rhombohedral GaCrMoTe<sub>4</sub> [R3m, no. 160]; r2SCAN+rVV10 (remark: the magnetic order is undecided); magnetization M 0.45 μB/atom
Ce2CoSe4 [Pc]; r2SCAN meta-GGA; enthalpy of formation -1.64 eV per atom